DFT results

When a Ga atom (bonded to 1 H at 1.84 Å and 4 N at 1.97 to 2.04 Å; bonded to the added H; 4.2 Å into the Al0.25Ga0.75N from the interface at the Ga face (0001) of GaN) at interstitial H (charge -1; 4.8 Å into the Al0.25Ga0.75N from the interface at the Ga face (0001) of GaN) in a stack of epitaxial Al₀.₂₅Ga₀.₇₅N constrained to the in-plane lattice of its GaN(0001) substrate is calculated with hybrid DFT (HSE06) (remark: one small model of the interface; the alloy is an ordered stand-in), the intrinsic-atomic-orbital (IAO) charge of Ga (ground state) is 0.82 e.